DFT results

Formula  Symmetry  Theory  Result
monoclinic lithium calcium yttrium selenide (LiCa2YSe4)  P2/m  r²SCAN  4d orbital population per Y atom (occupied states) 1.8; 4p orbital population per Se atom (occupied states) 5.2; occupied Se 4p band center relative to the valence band maximum -1.76 eV
monoclinic PSe  C2/m  r²SCAN+rVV10  3p orbital population per P atom (occupied states) 3.1; 4p orbital population per Se atom (occupied states) 4.2; occupied Se 4p band center relative to the valence band maximum -3.47 eV
Cu3SeS  Ama2  r²SCAN  3d orbital population per Cu atom (occupied states) 9.7; occupied Cu 3d band center relative to the Fermi level -2.43 eV; 4p orbital population per Se atom (occupied states) 4.9; occupied Se 4p band center relative to the Fermi level -3.52 eV; 3p orbital population per S atom (occupied states) 5.0; occupied S 3p band center relative to the Fermi level -4.43 eV
RbPdAuCl6  Cm  r²SCAN+rVV10  4p orbital population per Rb atom (occupied states) 6.0; occupied Rb 4p band center relative to the valence band maximum -9.23 eV; 4d orbital population per Pd atom (occupied states) 8.8; occupied Pd 4d band center relative to the valence band maximum -1.61 eV; 5d orbital population per Au atom (occupied states) 9.0; occupied Au 5d band center relative to the valence band maximum -4.89 eV
orthorhombic rhodium palladium platinum germanide (RhPd2PtGe2)  Pmc21  r²SCAN  4s orbital population per Ge atom (occupied states) 1.4; occupied Ge 4s band center relative to the Fermi level -9.81 eV; 4p orbital population per Ge atom (occupied states) 2.7; occupied Ge 4p band center relative to the Fermi level -4.62 eV
rhombohedral scandium cobalt boride (Sc3Co7B2)  R-3m  r²SCAN  3d orbital population per Sc atom (occupied states) 1.9; occupied Sc 3d band center relative to the Fermi level -2.24 eV; 3d orbital population per Co atom (occupied states) 7.8; occupied Co 3d band center relative to the Fermi level -2.48 eV; 2p orbital population per B atom (occupied states) 2.8; occupied B 2p band center relative to the Fermi level -4.26 eV
hexagonal intermetallic Y3NiIn3Ga2  P-62m  r²SCAN  5p orbital population per In atom (occupied states) 2.3; occupied In 5p band center relative to the Fermi level -3.12 eV; 4s orbital population per Ga atom (occupied states) 1.1; occupied Ga 4s band center relative to the Fermi level -6.73 eV; 4p orbital population per Ga atom (occupied states) 2.4; occupied Ga 4p band center relative to the Fermi level -2.42 eV
Er2(SO4)3  Pbcn  r²SCAN  5d orbital population per Er atom (occupied states) 1.2; occupied Er 5d band center relative to the valence band maximum -4.13 eV; 3p orbital population per S atom (occupied states) 1.2; occupied S 3p band center relative to the valence band maximum -6.11 eV; 2p orbital population per O atom (occupied states) 4.9; occupied O 2p band center relative to the valence band maximum -2.70 eV